Simulation summary

crystal & symmetry & system & method & remark & D(E) averaged from about 0.4 eV below to about 0.4 eV above E_F [states/eV per atom] \\
\hline
Ga4AlPSb4 & R3m & Cd substituting for Ga (site 3 of 4), 1 in 12 & r²SCAN & - & 0.142 \\
D022 vanadium trialuminide & I4/mmm, tetragonal & point defect Li_Al (site 2 of 2), sublattice concentration 1/27 & HISS & doubtful: the average over energy may be far from the value at the Fermi level itself, and can even change the other way & 0.287 \\